Calculated properties

compound	symmetry	case	functional	unit-cell edge length a [Å]	unit-cell parameter c [Å]	mean dopant-site bond length (CN = 9) [Å]	change in cell volume per atom [%]
IrPdGe	P31m	Al substituting for Ge (Al_Ge) (next to 3 Ir and 6 Pd), 1 in 9	DFT (PBE)	6.487	3.810	2.598	-0.170